Calculated properties

Q: What does HSE06 on r2SCAN geometries give for an In atom (bonded to 6 O; 3.96 Å from the defect) at interstitial H (charge -1; as H on metal; nearest metals Zn at 1.7 Å, In at 1.9 Å, Zn at 2.9 Å, In at 2.9 Å and In at 3.4 Å) in low-density amorphous InGaZnO₄ (5.53 g/cm³) (remark: such values missed their lab check, which had only other elements; a learned potential made the glass; usually not the lowest form at this charge; the sign means little, as η is near 1)?
A: The C_Q(¹¹⁵In) is -153 MHz.

Task: estimate the r2SCAN with semicore states result for an In atom (bonded to 4 O at 2.05 to 2.10 Å) in amorphous In-Ga-Zn oxide (In:Ga:Zn = 5:1:6) (defect-free, quenched sample 2) (remark: such values missed their lab check, which had only other elements; a learned potential made the glass).
Answer: C_Q(¹¹⁵In) 177 MHz

Task: estimate the LAK on r2SCAN geometries result for an In atom (bonded to 5 O; to 6 O without the defect; 3.09 Å from the defect) at interstitial H (charge +1; as a hydroxyl; nearest metals Ga at 2.4 Å, Zn at 2.7 Å, Zn at 2.8 Å, Zn at 2.9 Å and Ga at 3.0 Å) in amorphous oxide with a metal composition of In:Ga:Zn = 3:1:1 (remark: such values missed their lab check, which had only other elements; a learned potential made the glass).
Answer: C_Q(¹¹⁵In) -413 MHz

Q: What does r2SCAN with semicore states give for an In atom (bonded to 6 O at 2.10 to 2.29 Å) in amorphous oxide with a metal composition of In:Ga:Zn = 2:2:1 (pristine structure from quench run 1) (remark: such values missed their lab check, which had only other elements; a learned potential made the glass)?
A: The C_Q(¹¹⁵In) is -244 MHz.

Task: estimate the r²SCAN result for an In atom (bonded to 5 O at 2.02 to 2.22 Å) in amorphous In-Ga oxide (In:Ga = 1:1) (defect-free, quenched sample 3) (remark: such values missed their lab check, which had only other elements; a learned potential made the glass).
Answer: C_Q(¹¹⁵In) -311 MHz and EFG asymmetry parameter η 0.50

Q: What does HSE06 on r2SCAN geometries give for an In atom (bonded to 6 O; to 5 O without the defect; 3.49 Å from the defect) at interstitial H (charge -1; as a hydroxyl; nearest metals Zn at 2.3 Å, In at 2.5 Å, In at 2.6 Å, In at 2.6 Å and In at 2.8 Å) in amorphous oxide with a metal composition of In:Ga:Zn = 4:1:1 (remark: such values missed their lab check, which had only other elements; a learned potential made the glass; it may ionize in a larger cell; metals trap two of the electrons, and in HSE06 such forms are almost never as stable as charge +1)?
A: The C_Q(¹¹⁵In) is 286 MHz.

Q: What does r2SCAN with semicore states give for an In atom (bonded to 6 O at 2.11 to 2.34 Å) in amorphous oxide with a metal composition of In:Ga:Zn = 4:2:3 (pristine structure from quench run 4) (remark: such values missed their lab check, which had only other elements; a learned potential made the glass)?
A: The C_Q(¹¹⁵In) is 109 MHz.

Task: estimate the HSE06 on r2SCAN geometries result for an In atom (bonded to 6 O at 2.15 to 2.47 Å) in amorphous In-Ga mixed oxide with a molar In-to-Ga ratio of 3:1 (pristine structure from quench run 1) (remark: such values missed their lab check, which had only other elements; a learned potential made the glass).
Answer: C_Q(¹¹⁵In) 214 MHz